Computed values

Mg₃Sc₃Rh₂ (P6̄2m, no. 189), neutral Sc on the Mg site, supercell of 24 atoms by DFT-r2SCAN => density of states within about 0.4 eV of the Fermi level 0.724 states/eV per atom
Fe₄Pt₃Pd (P4/mmm, no. 123), neutral H in an interstitial position, supercell of 32 atoms by DFT-r2SCAN => density of states within about 0.4 eV of the Fermi level 0.588 states/eV per atom, spin polarisation near the Fermi level -55.78 %, net spin moment of the cell 56.56 μB, largest spin moment on one atom 3.281 μB
TaMnB4 (P6/mmm), Cu substituting for Mn, 1 in 8 by DFT (LDA) => density of states within about 0.4 eV of the Fermi level 0.314 states/eV per atom, spin polarisation near the Fermi level -5.87 %, net spin moment of the cell 3.414 μB, largest spin moment on one atom 1.881 μB
MoVSe₄ (Pmma, no. 51), neutral Mo-site vacancy, supercell of 24 atoms by DFT (LDA) => density of states within about 0.4 eV of the Fermi level 0.571 states/eV per atom, net spin moment of the cell 0.001 μB, largest spin moment on one atom 0.001 μB
Cd₄Pt₄SiGe₃ (Pm, no. 6) by WC => density of states within about 0.4 eV of the Fermi level 0.331 states/eV per atom
TaWCr₂ (P4/mmm, no. 123), Hf replacing Ta, x_Hf = 12.5% by r2SCAN+rVV10 => density of states within about 0.4 eV of the Fermi level 0.642 states/eV per atom
Fe₂PtNiN (P4/mmm, no. 123) by DFT-PBEsol => density of states within about 0.4 eV of the Fermi level 0.835 states/eV per atom, spin polarisation near the Fermi level -54.01 %, largest spin moment on one atom 2.446 μB
MnRhCoGe (F-43m), Zn substituting for Rh, 1 in 8 by DFT-PBEsol => density of states within about 0.4 eV of the Fermi level 0.393 states/eV per atom, spin polarisation near the Fermi level 47.49 %, net spin moment of the cell 39 μB, largest spin moment on one atom 3.316 μB
MgZr₃Pt₂PdAl₂ (Cm, no. 8), neutral Mg on the Pt site, supercell of 27 atoms by TM => density of states within about 0.4 eV of the Fermi level 0.560 states/eV per atom
TiTa₂Mo₅ (I4/mmm, no. 139), neutral Mo-site vacancy (next to 8 Mo), supercell of 32 atoms by HISS => density of states within about 0.4 eV of the Fermi level 0.685 states/eV per atom
Ti3AlC (Cmcm), neutral Al interstitial, 30-atom cell by DFT-r2SCAN => density of states within about 0.4 eV of the Fermi level 0.618 states/eV per atom
RuCo₇Ni₄ (P3m1, no. 156) by DFT-PBEsol => density of states within about 0.4 eV of the Fermi level 1.117 states/eV per atom, spin polarisation near the Fermi level -47.10 %, largest spin moment on one atom 1.695 μB
GdCo9Si2 (I41/amd), Ni substituting for Co (12-fold site), 1 in 18 by DFT-PBEsol => density of states within about 0.4 eV of the Fermi level 1.204 states/eV per atom, spin polarisation near the Fermi level -33.55 %, net spin moment of the cell 30.24 μB, largest spin moment on one atom 6.859 μB
MgZnSn (Cmc2₁, no. 36), Cd replacing Zn, 1/8 substitution by DFT-PBEsol => density of states within about 0.4 eV of the Fermi level 0.264 states/eV per atom
Zr₈In₂C₃N₃ (P3̄m1, no. 164), neutral N-site vacancy (site 2 of 2), supercell of 48 atoms by HISS => density of states within about 0.4 eV of the Fermi level 0.253 states/eV per atom
ZnWF₆ (R3̄, no. 148), neutral W-site vacancy, supercell of 32 atoms by WC => density of states within about 0.4 eV of the Fermi level 0.630 states/eV per atom
GdB4 (P4/mbm) by GAM => density of states within about 0.4 eV of the Fermi level 0.311 states/eV per atom, spin polarisation near the Fermi level -61.46 %, largest spin moment on one atom 6.696 μB; vs lab value: ordered moment 7.14 μB (single crystal, for Gd, low temperature, 11B-enriched, spherical neutron polarimetry)
Mn3FeCo4 (Pmm2) by rev-vdW-DF2 => density of states within about 0.4 eV of the Fermi level 1.395 states/eV per atom, spin polarisation near the Fermi level 10.80 %, largest spin moment on one atom 1.378 μB
Y5Si3 (I4/mcm) by r2SCAN+D3(BJ) => density of states within about 0.4 eV of the Fermi level 0.984 states/eV per atom
NbW4MoC6 (P-6m2) by DFT-HSE06 => density of states within about 0.4 eV of the Fermi level 0.212 states/eV per atom
V₆RuPd (Pm3̄, no. 200), neutral vanadium on the Ru site, supercell of 32 atoms by DFT (LDA) => density of states within about 0.4 eV of the Fermi level 1.038 states/eV per atom
RuBi₂O₆ (C2/m, no. 12) by SOGGA => density of states within about 0.4 eV of the Fermi level 0.332 states/eV per atom
Cd₂Ir₂AlSn₃ (Cm, no. 8) by SOGGA => density of states within about 0.4 eV of the Fermi level 0.324 states/eV per atom, energy of mixing from CdIrSn2 and CdIrAl2 in the Cmcm structure -4.387 meV/atom
Ti₆PdSb (Pm3̄, no. 200) by DFT-r2SCAN => density of states within about 0.4 eV of the Fermi level 1.064 states/eV per atom
AuAg2SiSe4 (I-42m) by DFT-PBEsol => density of states within about 0.4 eV of the Fermi level 0.463 states/eV per atom
Ti5Ge3 (P63/mcm), Nb substituting for Ti (8-fold site), 1 in 20 by r2SCAN+SOC => density of states within about 0.4 eV of the Fermi level 0.670 states/eV per atom
cubic V₃Si, Pb replacing Si, x_Pb = 12.5% by DFT-r2SCAN => density of states within about 0.4 eV of the Fermi level 1.076 states/eV per atom
ordered Sn₀.₂₅Si₀.₇₅ (P3m1, no. 156), neutral Si-site vacancy (site 6 of 6), supercell of 32 atoms by r2SCAN+SOC => density of states within about 0.4 eV of the Fermi level 0.175 states/eV per atom
Hf3NbCN2 (I4mm), Si substituting for C, 1 in 5 by DFT-r2SCAN => density of states within about 0.4 eV of the Fermi level 0.425 states/eV per atom
TiAgZnIn (P4mm), Sn substituting for In, 1 in 8 by DFT-r2SCAN => density of states within about 0.4 eV of the Fermi level 0.520 states/eV per atom
Ti₈C₂N₃ (C2/m, no. 12) by DFT-r2SCAN => density of states within about 0.4 eV of the Fermi level 0.505 states/eV per atom
Ti3Ir2Zn3 (P-62m), neutral Zn interstitial, 24-atom cell by rev-vdW-DF2 => density of states within about 0.4 eV of the Fermi level 0.578 states/eV per atom